orthorhombic indium gallium chloride (InGa2Cl7) in No. 33
functional: r2SCAN+rVV10
mean Bader basin volume (In): 30.4 Å³
mean Bader basin volume (Ga): 10.8 Å³
mean Bader basin volume (Cl): 31.3 Å³

monoclinic rubidium yttrium plutonium sulfide (Rb3YPu2S6) in No. 12
functional: r2SCAN+rVV10
mean Bader basin volume (Rb): 27.6 Å³
mean Bader basin volume (Y): 14.8 Å³
mean Bader basin volume (Pu): 20.8 Å³
mean Bader basin volume (S): 32.7 Å³